Simulation summary

With HSE06 hybrid DFT, we obtain for P substituting for C paired with F substituting for C in 4H-SiC (4H polytype, charge +1, spin 1/2, on the quasi-cubic site of C and the quasi-cubic site of C, about C1 symmetry, nucleus: C with 4 Si at 1.87 to 1.89 Å, 4.98 Å from the atom with the most spin) a ¹³C hyperfine tensor eigenvalue with the smallest absolute value of 25.1 MHz, a middle principal component of the carbon-13 HFC tensor (ordered by magnitude) of 25.4 MHz, an A(¹³C) principal value (largest in magnitude) of 32.2 MHz and a part of the ¹³C hyperfine constant a_iso due to core-electron spin polarization of -1.93 MHz.